{"formula": "Ga2SeS", "sg": "P6_3mc", "case": "-1.5% biaxial strain in the (0001) plane", "xc": "PBE+D3(BJ)", "computed bandgap [eV]": 1.39}
{"formula": "In4Ga4Sb3As5", "sg": "P3m1", "xc": "MACE-MPA-0 (machine-learned potential)", "average volume per atom [Å³ per atom]": 29.1}
{"formula": "GaAlO3", "sg": "Pm-3m", "xc": "PBEsol", "density of states within about 0.2 eV of the Fermi energy [states/eV per atom]": 0.416}
{"formula": "Sn2Sb2Se5", "sg": "Cm", "case": "-2% uniaxial strain along [100]", "xc": "SevenNet-0 (machine-learned potential)", "energy difference ΔE with respect to the unstrained lattice [meV per atom]": 1.234, "uniaxial stress σ (positive in tension) [GPa]": -0.679}